Simulation summary

With r2SCAN+rVV10, we obtain for a polar Pca2_1 Hf0.5Zr0.5O2(001) slab between the Ti faces of two TiN(111) electrodes shorted together (8 cation planes thick, ordered alloy, rock-salt TiN strained to fit the film, abrupt single-domain model, polarization counted from cubic fluorite, with Hf in place of all the outermost cations at its top interface, polarized toward the top interface, at the interface that the polarization points away from) (remark: not checked against measurements) a d(outermost film cations–first electrode plane) of 2.78 Å, an interface-plane rumpling on the electrode side of 0.17 Å, a net charge of the nearer electrode half by Bader partitioning, normalised to interface area of 6.16 e/nm², an average Bader charge per O atom in the film's outermost O layer of -1.40 e and a maximum protrusion of film oxygen beyond the film's outermost cations of 1.68 Å. Calculations on a wurtzite Ga0.67Sc0.33N(0001) film sandwiched between two Rh(111) electrodes under short-circuit boundary conditions (8 cation planes thick, ordered alloy with zigzag chains of the rarer cation, fcc Rh strained to fit the film, abrupt single-domain model, at the interface that the polarization points away from) with r2SCAN+rVV10 (remark: not checked against measurements) yield a d(outermost film cations–first electrode plane) of 2.55 Å, an interface-plane rumpling on the electrode side of 0.32 Å, a net charge of the nearer electrode half by Bader partitioning, normalised to interface area of 1.82 e/nm², an average Bader charge per N atom in the film's outermost N layer of -1.47 e and a maximum protrusion of film nitrogen beyond the film's outermost cations of 0.77 Å. Calculations on the W/o-Hf0.5Zr0.5O2/W stack in short circuit ((001)-oriented Pca2_1 film, (110)-oriented metal) (8 cation planes thick, ordered alloy, bcc W strained to fit the film, abrupt single-domain model, polarization counted from cubic fluorite, with Pt in place of the metal of the electrode's first plane at its top interface, polarized toward the top interface, at the interface that the polarization points away from) with r2SCAN+rVV10 (remark: not checked against measurements; an electrode reconstructed) yield a d(outermost film cations–first electrode plane) of 2.83 Å, an interface-plane rumpling on the electrode side of 0.23 Å, a net charge of the nearer electrode half by Bader partitioning, normalised to interface area of 3.67 e/nm², an average Bader charge per O atom in the film's outermost O layer of -1.25 e and a maximum protrusion of film oxygen beyond the film's outermost cations of 1.51 Å. With r2SCAN+rVV10, we obtain for a wurtzite Al0.67Sc0.33N(0001) capacitor with Ru(0001) electrodes under short-circuit boundary conditions (8 cation planes thick, ordered alloy with zigzag chains of the rarer cation, hcp Ru strained to fit the film, abrupt single-domain model, with 1/3 N added for each outermost cation at its top interface, polarized toward the top interface, at the interface that the polarization points toward) (remark: not checked against measurements) a d(outermost film cations–first electrode plane) of 2.80 Å, an interface-plane rumpling on the electrode side of 0.13 Å, a net charge of the nearer electrode half by Bader partitioning, normalised to interface area of -0.17 e/nm², an average Bader charge per N atom in the film's outermost N layer of -1.96 e and a maximum protrusion of film nitrogen beyond the film's outermost cations of 1.73 Å. With r2SCAN+rVV10, we obtain for a polar Pca2_1 HfO2(001) slab between the Ti faces of two TiN(111) electrodes shorted together (8 cation planes thick, rock-salt TiN strained to fit the film, abrupt single-domain model, polarization counted from cubic fluorite, with 1 O added for each outermost cation at its top interface, polarized toward the top interface, at the interface that the polarization points toward) (remark: not checked against measurements) a d(outermost film cations–first electrode plane) of 2.77 Å, an interface-plane rumpling on the electrode side of 0.26 Å, a net charge of the nearer electrode half by Bader partitioning, normalised to interface area of 8.96 e/nm², an average Bader charge per O atom in the film's outermost O layer of -1.32 e and a maximum protrusion of film oxygen beyond the film's outermost cations of 1.61 Å. Calculations on a shorted capacitor of polar (Pca21) Hf0.5Zr0.5O2 (111) between Pt(111) electrodes (10 cation planes thick, ordered alloy, fcc Pt strained to fit the film, abrupt single-domain model, polarization counted from cubic fluorite, at the interface that the polarization points away from) with r2SCAN+rVV10 (remark: not checked against measurements; an electrode reconstructed) yield a d(outermost film cations–first electrode plane) of 3.01 Å, an interface-plane rumpling on the electrode side of 0.18 Å, a net charge of the nearer electrode half by Bader partitioning, normalised to interface area of 0.43 e/nm², an average Bader charge per O atom in the film's outermost O layer of -1.21 e and a maximum protrusion of film oxygen beyond the film's outermost cations of 1.09 Å. Calculations on a slab of Pca2_1 Hf0.5Zr0.5O2(111) in contact on both sides with the (111) surface of short-circuited iridium electrodes (6 cation planes thick, ordered alloy, fcc Ir strained to fit the film, abrupt single-domain model, polarization counted from cubic fluorite, with 1/2 N added for each outermost cation at its top interface, polarized toward the top interface, at the interface that the polarization points toward) with r2SCAN+rVV10 (remark: not checked against measurements) yield a d(outermost film cations–first electrode plane) of 2.93 Å, an interface-plane rumpling on the electrode side of 0.25 Å, a net charge of the nearer electrode half by Bader partitioning, normalised to interface area of 2.65 e/nm², an average Bader charge per N atom in the film's outermost N layer of -1.06 e, an average Bader charge per O atom in the film's outermost O layer of -1.24 e and a maximum protrusion of film nitrogen beyond the film's outermost cations of 1.73 Å. Calculations on a shorted capacitor of monoclinic (P21/c) HfO2 (001) between Ta-ended TaN(111) electrodes (8 cation planes thick, clamped to the polar phase's lattice, twofold axis a along the polar phase's long axis, rock-salt TaN strained to fit the film, abrupt single-domain model, at the wider of its two interfaces) with r2SCAN+rVV10 (remark: not checked against measurements; the film reconstructed here) yield a d(outermost film cations–first electrode plane) of 2.59 Å, an interface-plane rumpling on the electrode side of 0.45 Å, a net charge of the nearer electrode half by Bader partitioning, normalised to interface area of 3.81 e/nm², an average Bader charge per O atom in the film's outermost O layer of -1.33 e and a maximum protrusion of film oxygen beyond the film's outermost cations of 1.38 Å.